Calculated properties

cubic Sr2ZrNbO6 (space group Fm-3m) by vdW-DF3-opt2 => cell volume per atom 13.7 Å3/atom
orthorhombic HfTaW6S12Se4 (space group Imm2), at 1 GPa by r2SCAN+D3(BJ) => d_max from Se to its first coordination shell 2.593 Å, volume strain εV -2.087 %
monoclinic Zr6CN5 (space group C2/m), +2% uniaxial strain along [010] by r2SCAN => density of states within about 0.4 eV of the Fermi energy 0.278 states/eV per atom, energy relative to the unstrained structure 5.792 meV atom⁻¹, uniaxial normal stress (compression negative) 7.527 GPa
tetragonal KLaSn2O6 (space group P4/mmm) by TPSS (remark: doubtful) => harmonic average of the effective mass of holes over crystal directions 1.991 m₀